formula  space group  case  functional  remark  result
cubic Li2S  -  -  GW (G0W0 from PBE)  -  theoretical min. direct gap 6.157 eV
Fe2BiLaO6  R3, no. 146  +1% biaxial strain in the (0001) plane  SevenNet-0 (machine-learned potential)  -  volume per atom 12.9 Å³/atom
BiGa2N3  P3m1  -  PET-OMat-S (machine-learned potential)  -  volume per atom 14.6 Å³/atom
Cd5Se4Te  I-4m2, no. 119  -  DFT (PBEsol)  -  lowest ω_opt(Γ) (< 0 if imaginary) 30.31 1/cm
TiHfCl8  P2, no. 3  +3% uniaxial strain along [001], other dimensions held  PBE+D3(BJ)  -  lowest ω_opt(Γ) (< 0 if imaginary) 35.31 1/cm; average electronic part of the relative permittivity 3.424
Sn3Na  Pm-3m, no. 221  -  DFT (PBEsol)  -  volume per atom 25.6 Å³/atom
Bi2Te  P-3m1, no. 164  -  r2SCAN+D4  doubtful  average DOS within approximately ±0.4 eV of the Fermi level 0.478 states/eV per atom
SnMg2SiO6  R3, no. 146  +2.25% biaxial strain in the (10-10) plane  DFT (PBE)  -  volume per atom 10.6 Å³/atom